Computed values

Within SevenNet-l3i5 (machine-learned potential), BaEu4Y (space group P4/mmm) is found to have a bulk modulus of 15 GPa.

the nickel aluminum germanide Ni4AlGe3 (space group Im-3m) was studied in DFT (LDA), where its bulk modulus equals 171 GPa.

Hf2Zr2As (space group P-3m1) was studied in DFT-PBEsol, where its bulk modulus equals 106 GPa.

As2BrHSr4 (space group R-3m) was studied in PET-OMAD-S+D3(BJ) (machine-learned potential), where its bulk modulus equals 31 GPa.

Within PET-MAD-S 1.6 (machine-learned potential), K2TlInCl8 (space group I-4) is found to have a bulk modulus of 14 GPa.

BrCl5Cs2Li4 (space group I-42m) was studied in PET-OMAD-S (machine-learned potential), where its bulk modulus equals 22 GPa.

ordered Ta0.5Nb0.5Mo (space group Pm) was studied in PET-OMat-S (machine-learned potential), where its bulk modulus equals 216 GPa.

intermetallic Ta10NiIr (space group P-1) was studied in DFT-PBEsol, where its bulk modulus equals 226 GPa.